Calculated properties

the reaction SiH2I* → SiHI* + H* on Ru/Si-terminated CsCl-type RuSi(110) | harmonic transition-state theory on r2SCAN+rVV10//rev-vdW-DF2 (remark: the same calculation in rev-vdW-DF2 missed its lab check on barriers) | log10(k$_{f}$/s⁻¹) at 200 °C: 4.5 | log10(k$_{f}$/s⁻¹) at 300 °C: 5.9 | log10(k$_{f}$/s⁻¹) at 400 °C: 6.9 | log10 of the backward rate constant in site⁻¹ s⁻¹ at 300 °C and unit coverages: 7.8
CH$_{3}$NC(CH$_{2}$)NCH$_{2}$* → CH$_{3}$NCCH$_{2}$* + CH$_{2}$N* on Si-terminated NiSi$_{2}$(111) | harmonic transition-state theory on r2SCAN+rVV10//rev-vdW-DF2 (remark: the same calculation in rev-vdW-DF2 missed its lab check on barriers) | log10(k$_{f}$/s⁻¹) at 200 °C: 4.2 | log10(k$_{f}$/s⁻¹) at 300 °C: 6.0 | log10(k$_{f}$/s⁻¹) at 400 °C: 7.2 | log10 of the backward rate constant in site⁻¹ s⁻¹ at 300 °C and unit coverages: 7.5
the reaction SiCl2I* → SiCl2* + I* on Si-terminated ZrSi2(021) (axes c < a < b) | harmonic transition-state theory on RPBE//rev-vdW-DF2 | log10(k$_{f}$/s⁻¹) at 200 °C: 10.4 | log10(k$_{f}$/s⁻¹) at 300 °C: 10.7 | log10(k$_{f}$/s⁻¹) at 400 °C: 11.0 | log10 of the backward rate constant in site⁻¹ s⁻¹ at 300 °C and unit coverages: 2.6
reaction MoCp2* → Mo(cyclo[CCHCHCHCH])(Cp)* + H* on Si-terminated tetragonal MoSi2(112) | harmonic transition-state theory on optB88-vdW//rev-vdW-DF2 (remark: the same calculation in rev-vdW-DF2 missed its lab check on barriers; the barrier may be too low, as DFT didn't follow the whole path) | log10(k$_{f}$/s⁻¹) at 200 °C: -1.5 | log10(k$_{f}$/s⁻¹) at 300 °C: 1.0 | log10(k$_{f}$/s⁻¹) at 400 °C: 2.7 | log10 of the backward rate constant in site⁻¹ s⁻¹ at 300 °C and unit coverages: -6.4
reaction Ti(N(CH3)2)2Cl* + AlH3Cl* → TiH(N(CH3)2)2Cl* + AlH2Cl* on Al-terminated γ-TiAl(110) | harmonic transition-state theory on RPBE//rev-vdW-DF2 (remark: a bond is so stretched that an adsorbate may be little more than its pieces) | log10 of the site-normalized forward rate constant in s⁻¹ at unit coverages, 200 °C: 9.1 | log10 of the site-normalized forward rate constant in s⁻¹ at unit coverages, 300 °C: 9.8 | log10 of the site-normalized forward rate constant in s⁻¹ at unit coverages, 400 °C: 10.3 | log10 of the backward rate constant in site⁻¹ s⁻¹ at 300 °C and unit coverages: 9.6
elementary step NH$_{3}$* + O* → NH$_{2}$* + OH* on Co(0001) | harmonic transition-state theory on r2SCAN+rVV10//rev-vdW-DF2 (remark: the same calculation in rev-vdW-DF2 missed its lab check on barriers; a lower minimum lies just before the saddle) | log10 of the site-normalized forward rate constant in s⁻¹ at unit coverages, 200 °C: 6.2 | log10 of the site-normalized forward rate constant in s⁻¹ at unit coverages, 300 °C: 7.4 | log10 of the site-normalized forward rate constant in s⁻¹ at unit coverages, 400 °C: 8.2
step in which adsorbed CNC(CH₃)NCHO and adsorbed O react to give adsorbed CNC(CH₃)NCO and adsorbed OH on Ir(111) | harmonic transition-state theory on RPBE//rev-vdW-DF2 | log10 of the site-normalized forward rate constant in s⁻¹ at unit coverages, 200 °C: -6.6 | log10 of the site-normalized forward rate constant in s⁻¹ at unit coverages, 300 °C: -2.9 | log10 of the site-normalized forward rate constant in s⁻¹ at unit coverages, 400 °C: -0.3 | log10 of the backward rate constant in site⁻¹ s⁻¹ at 300 °C and unit coverages: -4.7
the reaction Ru(acac)2(CO)2* → Ru(CH3C(O)CHC(CH2)O)(acac)(CO)2* + H* on Ru(10-15), acac: acetylacetonate | harmonic transition-state theory on RPBE//rev-vdW-DF2 (remark: the reactant is unbound in this method, so this means little) | log10(k$_{f}$/s⁻¹) at 200 °C: 7.9 | log10(k$_{f}$/s⁻¹) at 300 °C: 8.7 | log10(k$_{f}$/s⁻¹) at 400 °C: 9.2
decomposition of adsorbed W(C$_{2}$H$_{4}$)F$_{5}$ to adsorbed WF$_{5}$ and adsorbed C$_{2}$H$_{4}$ on the W(110) surface | harmonic transition-state theory on rev-vdW-DF2 (remark: this method missed its lab check on barriers; a bond is so stretched that an adsorbate may be little more than its pieces; the saddle is mainly another motion than the bond's breaking) | log10(k$_{f}$/s⁻¹) at 200 °C: 10.8 | log10(k$_{f}$/s⁻¹) at 300 °C: 11.1 | log10(k$_{f}$/s⁻¹) at 400 °C: 11.4
reaction Rh(CH2CHCHCH2)(Cp)* + O* → Rh(Cp)* + CH2CHCHCH2O* on Rh(211) | harmonic transition-state theory on RPBE//rev-vdW-DF2 (remark: the path may rise further; a much lower path may exist; only an estimate, as no saddle converged) | log10 of the site-normalized forward rate constant in s⁻¹ at unit coverages, 200 °C: -4.1 | log10 of the site-normalized forward rate constant in s⁻¹ at unit coverages, 300 °C: -1.2 | log10 of the site-normalized forward rate constant in s⁻¹ at unit coverages, 400 °C: 0.8 | log10 of the backward rate constant in site⁻¹ s⁻¹ at 300 °C and unit coverages: -7.1
reaction Ni(EtCp)2* → Ni(cyclo[C(CHCH3)CHCHCHCH])(EtCp)* + H* on Al/Ni-terminated NiAl(110) precovered with 12.2 Al per nm², periodic surface cell of 1.64 square nanometres | harmonic transition-state theory on optB88-vdW//rev-vdW-DF2 (remark: the same calculation in rev-vdW-DF2 missed its lab check on clean surfaces' barriers; may be too fast, as any rise to the separated fragments isn't counted) | log10(k$_{f}$/s⁻¹) at 200 °C: 2.0 | log10(k$_{f}$/s⁻¹) at 300 °C: 4.0 | log10(k$_{f}$/s⁻¹) at 400 °C: 5.3 | log10 γ at 300 °C, γ = reaction probability per gas-surface collision: -1.4
Al(CH$_{3}$)$_{2}$ClI* → Al(CH$_{3}$)$_{2}$I* + Cl* on the Al-terminated Al$_{3}$Ta(110) surface | harmonic transition-state theory on optB88-vdW//rev-vdW-DF2 (remark: the same calculation in rev-vdW-DF2 missed its lab check on barriers; an earlier saddle may be higher) | log10(k$_{f}$/s⁻¹) at 200 °C: 6.8 | log10(k$_{f}$/s⁻¹) at 300 °C: 7.8 | log10(k$_{f}$/s⁻¹) at 400 °C: 8.6 | log10 of the backward rate constant in site⁻¹ s⁻¹ at 300 °C and unit coverages: 7.9
the reaction HCOOH* → HCO* + OH* on Mo(110) precovered with 5.3 Cl per nm², 1.12 nm² cell | harmonic transition-state theory on r2SCAN+rVV10//rev-vdW-DF2 (remark: the same calculation in rev-vdW-DF2 missed its lab check on clean surfaces' barriers; the layer rearranges into a higher form than its reference, and a lower one may exist) | log10(k$_{f}$/s⁻¹) at 200 °C: 10.3 | log10(k$_{f}$/s⁻¹) at 300 °C: 10.9 | log10(k$_{f}$/s⁻¹) at 400 °C: 11.2 | log10 of the backward rate constant in site⁻¹ s⁻¹ at 300 °C and unit coverages: -4.0
H-transfer step from adsorbed CH$_{3}$CH$_{2}$CH$_{2}$ to the Cu(111) surface, CH$_{3}$CH$_{2}$CH$_{2}$* → CH$_{3}$CHCH$_{2}$* + H* | harmonic transition-state theory on optB88-vdW//rev-vdW-DF2 (remark: the same calculation in rev-vdW-DF2 missed its lab check on barriers) | log10(k$_{f}$/s⁻¹) at 200 °C: 6.5 | log10(k$_{f}$/s⁻¹) at 300 °C: 7.6 | log10(k$_{f}$/s⁻¹) at 400 °C: 8.3 | log10 of the backward rate constant in site⁻¹ s⁻¹ at 300 °C and unit coverages: 6.8
Pt(CH$_{2}$)(CH$_{3}$)(CO)$_{2}$* decomposition to Pt(CH$_{3}$)(CO)$_{2}$* + CH$_{2}$* on an Si-terminated PtSi(011) slab with axes labelled so that b < a < c | harmonic transition-state theory on rev-vdW-DF2 (remark: this method missed its lab check on barriers) | log10(k$_{f}$/s⁻¹) at 200 °C: 6.4 | log10(k$_{f}$/s⁻¹) at 300 °C: 7.6 | log10(k$_{f}$/s⁻¹) at 400 °C: 8.5 | log10 of the backward rate constant in site⁻¹ s⁻¹ at 300 °C and unit coverages: 10.0
the reaction CH3CHCH2* → CH3CHCH* + H* on Si-terminated C54-TiSi2(111) | harmonic transition-state theory on optB88-vdW//rev-vdW-DF2 (remark: the same calculation in rev-vdW-DF2 missed its lab check on barriers) | log10(k$_{f}$/s⁻¹) at 200 °C: 6.0 | log10(k$_{f}$/s⁻¹) at 300 °C: 7.3 | log10(k$_{f}$/s⁻¹) at 400 °C: 8.2 | log10 of the backward rate constant in site⁻¹ s⁻¹ at 300 °C and unit coverages: 6.4 | log10 γ at 300 °C, γ = reaction probability per gas-surface collision: -4.6
CHCHC* → CCHC* + H* on the Al-terminated Al$_{3}$Ti(110) surface | harmonic transition-state theory on rev-vdW-DF2 (remark: this method missed its lab check on barriers) | log10(k$_{f}$/s⁻¹) at 200 °C: 3.6 | log10(k$_{f}$/s⁻¹) at 300 °C: 5.3 | log10(k$_{f}$/s⁻¹) at 400 °C: 6.5 | log10 of the backward rate constant in site⁻¹ s⁻¹ at 300 °C and unit coverages: 6.4
the reaction acac* → CH3C(O)CHC(CH2)O* + H* on Sc/Si-terminated ScSi(010) (axes c < a < b), acac: acetylacetonate | harmonic transition-state theory on r2SCAN+rVV10//rev-vdW-DF2 (remark: the same calculation in rev-vdW-DF2 missed its lab check on barriers; the program warned about an electronic state) | log10(k$_{f}$/s⁻¹) at 200 °C: 6.5 | log10(k$_{f}$/s⁻¹) at 300 °C: 7.6 | log10(k$_{f}$/s⁻¹) at 400 °C: 8.4 | log10 of the backward rate constant in site⁻¹ s⁻¹ at 300 °C and unit coverages: 1.7
the reaction CHNH2* → NH2* + CH* on Al-terminated RuAl(100) | harmonic transition-state theory on rev-vdW-DF2 (remark: this method missed its lab check on barriers) | log10(k$_{f}$/s⁻¹) at 200 °C: 7.5 | log10(k$_{f}$/s⁻¹) at 300 °C: 8.6 | log10(k$_{f}$/s⁻¹) at 400 °C: 9.3 | log10 of the backward rate constant in site⁻¹ s⁻¹ at 300 °C and unit coverages: 0.6
hydrogen loss from the Cp ligand on Ni/Si-terminated NiSi(111) (C₅H₅* → cyclo[CCHCHCHCH]* + H*) | harmonic transition-state theory on r2SCAN+rVV10//rev-vdW-DF2 (remark: the same calculation in rev-vdW-DF2 missed its lab check on barriers) | log10(k$_{f}$/s⁻¹) at 200 °C: -3.0 | log10(k$_{f}$/s⁻¹) at 300 °C: -0.1 | log10(k$_{f}$/s⁻¹) at 400 °C: 1.9 | log10 of the backward rate constant in site⁻¹ s⁻¹ at 300 °C and unit coverages: 0.9
surface reaction CoI$_{2}$_ads → CoI_ads + I_ads on CoSi(100), Co/Si termination | harmonic transition-state theory on r2SCAN+rVV10//rev-vdW-DF2 (remark: the same calculation in rev-vdW-DF2 missed its lab check on barriers; the energy of spin polarization is rev-vdW-DF2's; the slab's lower magnetic state isn't used) | log10(k$_{f}$/s⁻¹) at 200 °C: 3.5 | log10(k$_{f}$/s⁻¹) at 300 °C: 5.1 | log10(k$_{f}$/s⁻¹) at 400 °C: 6.2 | log10 of the backward rate constant in site⁻¹ s⁻¹ at 300 °C and unit coverages: 11.0
the reaction SiBrI* → SiBr* + I* on Si-terminated NbSi2(10-12) | harmonic transition-state theory on RPBE//rev-vdW-DF2 (remark: the saddle has no imaginary mode on a rigid slab; the surface itself rearranges) | log10(k$_{f}$/s⁻¹) at 200 °C: 11.4 | log10(k$_{f}$/s⁻¹) at 300 °C: 11.6 | log10(k$_{f}$/s⁻¹) at 400 °C: 11.7 | log10 of the backward rate constant in site⁻¹ s⁻¹ at 300 °C and unit coverages: 3.5
the reaction CH2C(O)CHC(CH2)O* → CH2C(O)CHC(CH)O* + H* on Pt(111) | harmonic transition-state theory on rev-vdW-DF2 (remark: this method missed its lab check on barriers) | log10(k$_{f}$/s⁻¹) at 200 °C: 5.7 | log10(k$_{f}$/s⁻¹) at 300 °C: 7.1 | log10(k$_{f}$/s⁻¹) at 400 °C: 8.0 | log10 of the backward rate constant in site⁻¹ s⁻¹ at 300 °C and unit coverages: 6.5
surface reaction Al(C$_{2}$H$_{5}$)Cl$_{2}$_ads → Al(C$_{2}$H$_{5}$)Cl_ads + Cl_ads on RhAl(110), Al/Rh termination | harmonic transition-state theory on r2SCAN+rVV10//rev-vdW-DF2 (remark: the same calculation in rev-vdW-DF2 missed its lab check on barriers) | log10(k$_{f}$/s⁻¹) at 200 °C: 11.2 | log10(k$_{f}$/s⁻¹) at 300 °C: 11.5 | log10(k$_{f}$/s⁻¹) at 400 °C: 11.6 | log10 of the backward rate constant in site⁻¹ s⁻¹ at 300 °C and unit coverages: 11.2 | log10 γ at 300 °C, γ = reaction probability per gas-surface collision: 0.0
reaction Cu(cod)* → Cu* + cod* on Al-terminated θ-CuAl2(001), cod: 1,5-cyclooctadiene | harmonic transition-state theory on optB88-vdW//rev-vdW-DF2 (remark: the same calculation in rev-vdW-DF2 missed its lab check on barriers; the saddle has no imaginary mode on a rigid slab; the surface itself rearranges) | log10(k$_{f}$/s⁻¹) at 200 °C: 7.4 | log10(k$_{f}$/s⁻¹) at 300 °C: 8.4 | log10(k$_{f}$/s⁻¹) at 400 °C: 9.1
surface reaction CH$_{3}$OH* → CH$_{3}$* + OH* on the N termination of ε-phase TaN(10$\bar{1}$1) | harmonic transition-state theory on RPBE//rev-vdW-DF2 | log10(k$_{f}$/s⁻¹) at 200 °C: 2.0 | log10(k$_{f}$/s⁻¹) at 300 °C: 4.0 | log10(k$_{f}$/s⁻¹) at 400 °C: 5.4 | log10 of the backward rate constant in site⁻¹ s⁻¹ at 300 °C and unit coverages: -14.4 | log10 γ at 300 °C, γ = reaction probability per gas-surface collision: -5.4
reaction Ti(N(CH3)2)2(NH3)* → Ti(N(CH3)2)(NH3)* + N(CH3)2* on N/Ti-terminated TiN(100) | harmonic transition-state theory on RPBE//rev-vdW-DF2 (remark: a lower path, on which other bonds change too, may exist) | log10(k$_{f}$/s⁻¹) at 200 °C: -3.7 | log10(k$_{f}$/s⁻¹) at 300 °C: -0.7 | log10(k$_{f}$/s⁻¹) at 400 °C: 1.3 | log10 of the backward rate constant in site⁻¹ s⁻¹ at 300 °C and unit coverages: 6.7
*CHNH$_{2}$ → *CNH$_{2}$ + *H on t-WSi$_{2}$(112) (tetragonal phase, Si-terminated) | harmonic transition-state theory on RPBE//rev-vdW-DF2 (remark: the surface itself rearranges) | log10(k$_{f}$/s⁻¹) at 200 °C: 4.1 | log10(k$_{f}$/s⁻¹) at 300 °C: 5.7 | log10(k$_{f}$/s⁻¹) at 400 °C: 6.9
CH$_{3}$NH$_{2}$* → CH$_{3}$NH* + H* on the Si-terminated TaSi$_{2}$(10$\bar{1}$2) surface | harmonic transition-state theory on rev-vdW-DF2 (remark: this method missed its lab check on barriers) | log10(k$_{f}$/s⁻¹) at 200 °C: 5.0 | log10(k$_{f}$/s⁻¹) at 300 °C: 6.4 | log10(k$_{f}$/s⁻¹) at 400 °C: 7.4 | log10 of the backward rate constant in site⁻¹ s⁻¹ at 300 °C and unit coverages: -0.8 | log10 γ at 300 °C, γ = reaction probability per gas-surface collision: -2.1
Ir(PF$_{3}$)$_{3}$* decomposition to Ir(PF$_{3}$)$_{2}$* + PF$_{3}$* on an Si-terminated IrSi(011) slab with axes labelled so that b < a < c | harmonic transition-state theory on r2SCAN+rVV10//rev-vdW-DF2 (remark: the same calculation in rev-vdW-DF2 missed its lab check on barriers; the saddle has no imaginary mode on a rigid slab) | log10(k$_{f}$/s⁻¹) at 200 °C: 3.6 | log10(k$_{f}$/s⁻¹) at 300 °C: 5.2 | log10(k$_{f}$/s⁻¹) at 400 °C: 6.3 | log10 of the backward rate constant in site⁻¹ s⁻¹ at 300 °C and unit coverages: 0.5
dissociation of SiClI$_{2}$* into SiClI* and I* on the Si-terminated TiSi(210) surface (lattice parameters b < c < a) | harmonic transition-state theory on RPBE//rev-vdW-DF2 (remark: no saddle, as the path falls straight to the products) | log10(k$_{f}$/s⁻¹) at 200 °C: 11.9 | log10(k$_{f}$/s⁻¹) at 300 °C: 12.1 | log10(k$_{f}$/s⁻¹) at 400 °C: 12.2 | log10 of the backward rate constant in site⁻¹ s⁻¹ at 300 °C and unit coverages: 12.2